Task: estimate the DFT-HSE06 result for the (100) surface of Ag2TeI4 (I4/m) (8.0 Å film).
Answer: calculated smallest direct gap 2.226 eV

Q: What does DFT (LDA) give for the (100) face of Sc2ZrGa2 (P4/mbm, no. 127) (11.4 Å slab)?
A: The density of states within about 0.2 eV of the Fermi level is 1.277 states/eV per atom.

Task: estimate the DFT-HSE06 result for a neutral missing magnesium atom (V_{Mg}) in MgLaCu2Si2 (C2/m, no. 12) (24-atom cell, chemical potentials of the pure elements) (remark: doubtful: it includes the strain energy of another functional's geometry).
Answer: formation energy 2.1 eV

Q: What does MACE-MPA-0 (machine-learned potential) give for WCo3 (Pmmn, no. 59)?
A: The formation energy is 0.0 eV/atom.

Q: What does MS-PBEl give for indium at the zinc position (In_{Zn}) in UNi4Zn (F-43m, no. 216) (substituted fraction x = 1/4)?
A: The density of states within about 0.4 eV of the Fermi level is 1.507 states/eV per atom.

Q: What does DFT-PBEsol give for a neutral scandium antisite on the tin site (Sc_{Sn}) (next to 4 Sc and 8 Sn) in LaScSn6 (P4/mmm, no. 123) (cell size N_atoms = 32)?
A: The density of states within about 0.4 eV of the Fermi level is 0.581 states/eV per atom.

Task: estimate the vdW-DF3-opt2 result for PbSiO3 (Pm-3m, no. 221).
Answer: longitudinal speed of sound in a polycrystal 6.462 km/s, transverse speed of sound in a polycrystal 3.726 km/s and elastic Debye temperature 565.3 K

Q: What does DFT-r2SCAN give for gallium at the mercury position (Ga_{Hg}) in Ag2HgGeS2Se2 (C2, no. 5) (substituted fraction x = 1/4)?
A: The lattice constant a is 13.22 Å, the lattice constant b is 5.708 Å, the lattice constant c is 5.736 Å, the mean distance from the doped site to its 4 nearest neighbours is 2.420 Å and the change in volume per atom is -0.644 %.

Task: estimate the DFT-PBEsol result for the (0001) face of Mg3Bi2 (R-3c, no. 167) (8.6 Å slab).
Answer: surface energy 0.5 J/m2

Task: estimate the DFT-HSE06 result for H substituting for O in Rb3WO3F3 (R3) (1 in 9).
Answer: lattice constant a 6.527 Å, lattice constant c 15.80 Å, mean distance from the doped site to its nearest neighbour 1.769 Å and change in volume per atom -0.314 %

Task: estimate the DD-RSH-CAM result for Ga5As3Se3 (Pmm2, no. 25).
Answer: calculated widest gap near the Fermi level 1.544 eV and calculated gap between filled and empty levels 1.544 eV
In experiments on Ga2.5As1.5Se1.5 (alloy, sphalerite, F-43m), the band gap is 1.6 eV (conductivity and Hall vs temperature).

Q: What does DFT-HSE06 give for the (010) face of CdZn4Se4Te (Imm2, no. 44) (8.2 Å slab)?
A: The ionization energy is 5.5 eV.

Task: estimate the DFT (LDA) result for gray antimony (Sb) (remark: doubtful).
Answer: density of states within about 0.4 eV of the Fermi level 0.219 states/eV per atom

Q: What does DFT-PBEsol give for zinc at the nickel position (Zn_{Ni}) (4-fold site) in CuNi5Te8 (I-4m2, no. 119) (substituted fraction x = 1/10)?
A: The density of states within about 0.4 eV of the Fermi level is 0.616 states/eV per atom.

Task: estimate the optPBE-vdW result for phosphorus at the oxygen position (P_{O}) in alpha-PbO2-type GeO2 (Pbcn, no. 60) (substituted fraction x = 1/16) (remark: doubtful: the cell isn't fully relaxed).
Answer: substitution energy 6.0 eV

Task: estimate the DFT (LDA) result for a neutral missing niobium atom (V_{Nb}) (site 1 of 2) in Ti3Nb2Ru6Al (Pmm2, no. 25) (cell size N_atoms = 24) (remark: doubtful: the average over energy may be far from the value at the Fermi level itself, and can even change the other way).
Answer: density of states within about 0.4 eV of the Fermi level 0.422 states/eV per atom

Q: What does HISS give for the (110) surface of Li2ZnGeO4 (Pmn21) (8.2 Å film)?
A: The calculated band gap is 5.7 eV.

Q: What does optB88-vdW give for Nb2Mo3Si10 (Fmmm, no. 69)?
A: The density of states within about 0.4 eV of the Fermi level is 0.246 states/eV per atom.

Q: What does DFT-PBEsol give for a neutral hafnium antisite on the tantalum site (Hf_{Ta}) in HfTaB4 (P6/mmm, no. 191) (54-atom cell, chemical potentials of the pure elements)?
A: The formation energy is -1.1 eV.

Task: estimate the DFT-r2SCAN result for the (001) face of Pb4SSe2Te (C2/m, no. 12) (21.3 Å slab).
Answer: mean distance to the nearest neighbour 2.915 Å, distance between the film's outermost nuclei 21.34 Å and shortest distance between two atoms 2.710 Å

Task: estimate the r2SCAN+rVV10 result for the (110) face of Cs2RbAsF6 (Fm-3m, no. 225) (6.6 Å slab).
Answer: calculated band gap 4.6 eV

Q: What does DFT (LDA) give for the (010) face of SrSn5 (Immm, no. 71) (13.9 Å slab) (remark: doubtful: the k-mesh, or the interpolation on it, may be too coarse)?
A: The work function is 4.0 eV.

Q: What does DFT-r2SCAN give for SnGeSe3 (P-31m, no. 162)?
A: The density of states within about 0.4 eV of the Fermi level is 0.347 states/eV per atom.

Task: estimate the DFT-r2SCAN result for the (100) face of In2GaTe3 (I4/mmm, no. 139) (4.3 Å slab).
Answer: surface energy 0.2 J/m2

Q: What does MS1 give for the (001) face of ZrPdIn2 (Cmcm, no. 63) (10.4 Å slab) (remark: doubtful: it includes the strain energy of another functional's geometry)?
A: The surface energy is 1.5 J/m2.

Task: estimate the r2SCAN+D3(BJ) result for a neutral molybdenum antisite on the tungsten site (Mo_{W}) in NbW2MoS8 (Imm2, no. 44) (cell size N_atoms = 24).
Answer: mean outward shift of the defect site's first shell of neighbours 0.003 Å and largest shift of a host atom 0.007 Å

Task: estimate the DFT-PBEsol result for arsenic at the silicon position (As_{Si}) in LaPdSi (P63/mmc, no. 194) (substituted fraction x = 1/8).
Answer: density of states within about 0.4 eV of the Fermi level 0.748 states/eV per atom

Task: estimate the DFT-r2SCAN result for the (001) face of Ca2Ir2GaAl (C2/c, no. 15) (6.2 Å slab).
Answer: mean distance to the nearest neighbour 2.642 Å, distance between the film's outermost nuclei 4.144 Å and shortest distance between two atoms 2.400 Å

Task: estimate the DFT-r2SCAN result for the (10-10) face of Hf3PdNi2Al3 (P-62m, no. 189) (12.0 Å slab).
Answer: surface energy 2.4 J/m2

Task: estimate the HSEsol result for the (010) face of Hg2ZnS3 (Cmc21, no. 36) (7.0 Å slab).
Answer: calculated band gap 2.0 eV

Q: What does DFT-r2SCAN give for bismuth at the magnesium position (Bi_{Mg}) (site 2 of 2) in MgS (Pmmn, no. 59) (substituted fraction x = 1/24)?
A: The net spin moment of the cell is 1 μB.

Q: What does DD-RSH-CAM give for GaS (Pnnm, no. 58)?
A: The calculated widest gap near the Fermi level is 2.963 eV and the calculated gap between filled and empty levels is 2.963 eV.
Experimentally, GaS (P63/mmc) has a band gap of 2.4 eV (approximate).